First-principles data

According to r2SCAN, Ni₂TcB₂ (Imm2) has an E_f of -0.22 eV per atom. According to r2SCAN, V₂LaNaO₅F (Pmma) has an E_f of -3.01 eV per atom. At the r2SCAN level, beryllium orthosilicate (Be₂SiO₄) (I4̄) shows a magnetic moment per atom of 0.00 Bohr magnetons per atom. According to r2SCAN+rVV10, VPdCuP2 (Pnma) has a volume per atom of 13.8 A^3/atom. According to r2SCAN+rVV10, Sn₄InKS₁₀ (C2/m) has a volumetric mass density of 3.91 g cm⁻³, an energy relative to competing phases of 8 meV per atom and an E_coh of 3.70 eV per atom. According to r2SCAN+U, Al₂NiGeO₆ (R3) has a shear modulus of 136 GPa and a modulus of elasticity in tension of 343 GPa. According to r2SCAN+rVV10, AlGeSe (P6₃mc) has an E_f of -0.58 eV per atom. At the r2SCAN+U level, Ga2MoO6 (P42/mnm) shows a magnetic moment per atom of 0.00 Bohr magnetons per atom. According to r2SCAN, In2WO3 (P1) has a volume per atom of 17.8 A^3/atom. According to r2SCAN+rVV10, Zn₃Cd₄Cu₃Ni₂ (Amm2) has a shear modulus of 50 GPa and a modulus of elasticity in tension of 133 GPa. At the r2SCAN+U level, V₂HfO₅ (P2₁/c) shows a volume per atom of 11.0 A^3/atom. At the r2SCAN+rVV10 level, ZrInAgTe₄ (Pm) shows a magnetic moment per atom of 0.00 Bohr magnetons per atom. When Zr5Ge3 (Mn5Si3 type, P63/mcm) is measured, the density is 7.29 g/cm³ (x-ray density). At the r2SCAN level, Zr₅Ge₃ (I4/mcm) shows a volumetric mass density of 7.07 g cm⁻³, an energy relative to competing phases of 62 meV per atom, an E_coh of 5.82 eV per atom and a density of states at the Fermi energy of 0.89 per eV per atom. At the r2SCAN level, AgNiSr (P2₁/m) shows a volume per atom of 24.6 A^3/atom. At the r2SCAN+rVV10 level, Ni₃NbSe₅ (C2/m) shows a volume per atom of 17.5 A^3/atom. According to r2SCAN, Ir2Si3S3 (R-3) has a magnetic moment per atom of 0.00 Bohr magnetons per atom.